First-principles data

NiHf glass (atomic ratio Ni:Hf = 78:22) / r²SCAN (remark: a learned potential made the glass; some cells are partly ordered; this method failed its lab check) / vibrational thermal conductivity at 300 K: 0.64 W/(m K)
Si–La–Zr–P–O glass (23.6 at.% Si, 4.4 at.% La, 3.4 at.% Zr, 2.4 at.% P and 66.3 at.% O) / r²SCAN+rVV10 (remark: a learned potential made the glass) / electronic dielectric constant: 2.61 / static dielectric constant: 6.78
amorphous Hf67Si27Zr6 oxide / r²SCAN+rVV10 (remark: a learned potential made the glass; this method failed its lab check; its conductivities tend to be low) / Allen-Feldman thermal conductivity (600 K): 0.814 W/(m K)
La–Hf–O–N glass (23.6 at.% La, 16.4 at.% Hf, 43.1 at.% O and 16.8 at.% N) / r²SCAN+rVV10 (remark: a learned potential made the glass; this method failed its lab check; its conductivities tend to be low) / Allen-Feldman thermal conductivity (100 K): 0.414 W/(m K) / Allen-Feldman thermal conductivity (150 K): 0.542 W/(m K) / Allen-Feldman thermal conductivity (200 K): 0.631 W/(m K) / Allen-Feldman thermal conductivity (250 K): 0.691 W/(m K) / Allen-Feldman thermal conductivity (400 K): 0.781 W/(m K) / Allen-Feldman thermal conductivity (500 K): 0.807 W/(m K)
B–P–Zr–Li–O glass (18.9 at.% B, 7.8 at.% P, 6.7 at.% Zr, 3.7 at.% Li and 63 at.% O) / r²SCAN+rVV10 (remark: a learned potential made the glass) / density: 2.928 g/cm³ / Young's modulus: 68.163 GPa / mean coordination of the cations: 3.986 / mean bond length: 1.686 Å / formation energy: -2.729 eV/atom
Nb–Ti–Si–O glass (14.5 at.% Nb, 11.7 at.% Ti, 4.6 at.% Si and 69.1 at.% O) / r²SCAN+rVV10 (remark: a learned potential made the glass; this method failed its lab check; its conductivities tend to be low) / Allen-Feldman thermal conductivity (100 K): 0.418 W/(m K) / Allen-Feldman thermal conductivity (150 K): 0.580 W/(m K) / Allen-Feldman thermal conductivity (200 K): 0.695 W/(m K) / Allen-Feldman thermal conductivity (250 K): 0.780 W/(m K) / Allen-Feldman thermal conductivity (400 K): 0.927 W/(m K) / Allen-Feldman thermal conductivity (500 K): 0.976 W/(m K)
LaAlO3 glass, B on the Al site / HSE (remark: this method failed its lab check; a learned potential made the glass; the carrier often lies away from the defect) / standard deviation over sites of the transition level above valence band (0/-1): 0.26 eV
amorphous Ga20Ge18S50Se12 / r²SCAN+rVV10 (remark: a learned potential made the glass; this method failed its lab check; its conductivities tend to be low) / Allen-Feldman thermal conductivity at 300 K: 0.238 W/(m K) / thermal diffusivity at 300 K: 0.162 mm²/s
SiO2 glass, Tl on the Si site, site-to-site average / HSE (remark: this method failed its lab check; a learned potential made the glass; HSE06 spreads holes too much in silica) / transition level above valence band (0/-1): 2.08 eV / transition level below conduction band (0/-1): 5.42 eV / transition level above valence band (-1/-2): 6.48 eV / transition level below conduction band (-1/-2): 1.02 eV
amorphous Pb50Ba40Bi10 oxide / r²SCAN+rVV10 (remark: a learned potential made the glass) / electronic dielectric constant: 4.54 / static dielectric constant: 16.2
amorphous Mo68Ta26Si6 / r²SCAN (remark: a learned potential made the glass; some cells are partly ordered; this method failed its lab check) / total thermal conductivity (100 K): 2.50 W/(m K) / total thermal conductivity (150 K): 3.58 W/(m K) / total thermal conductivity (200 K): 4.62 W/(m K) / total thermal conductivity (250 K): 5.64 W/(m K) / total thermal conductivity (400 K): 8.72 W/(m K) / total thermal conductivity (500 K): 10.8 W/(m K)
Si–O–N glass (35.5 at.% Si, 51.6 at.% O and 12.9 at.% N) / r²SCAN+rVV10 (remark: a learned potential made the glass; this method failed its lab check; its conductivities tend to be low) / Allen-Feldman thermal conductivity (100 K): 0.438 W/(m K) / Allen-Feldman thermal conductivity (150 K): 0.642 W/(m K) / Allen-Feldman thermal conductivity (200 K): 0.791 W/(m K) / Allen-Feldman thermal conductivity (250 K): 0.902 W/(m K) / Allen-Feldman thermal conductivity (400 K): 1.10 W/(m K) / Allen-Feldman thermal conductivity (500 K): 1.18 W/(m K)
La–Al–O glass (23.2 at.% La, 16.8 at.% Al and 60 at.% O) / r²SCAN+rVV10 (remark: a learned potential made the glass) / density: 5.14 g/cm³
Hf–Mg–Zr–O glass (18.4 at.% Hf, 10.3 at.% Mg, 8.1 at.% Zr and 63.2 at.% O) / r²SCAN+rVV10 (remark: a learned potential made the glass) / harmonic heat capacity (500 K): 0.422 J/(g K) / harmonic heat capacity (600 K): 0.436 J/(g K)
Si–Mg–O glass (25.4 at.% Si, 11.9 at.% Mg and 62.7 at.% O) / a learned potential / density: 2.410 g/cm³ / number density: 72.374 atoms/nm³ / mean coordination of the cations: 4.191
amorphous Hf67Y19Zr14 oxynitride with 47% N / r²SCAN+rVV10 (remark: a learned potential made the glass) / mean Born charge (Hf): 4.74 e / mean Born charge (N): -3.29 e / mean Born charge (O): -2.70 e / mean Born charge (Y): 3.91 e / mean Born charge (Zr): 4.86 e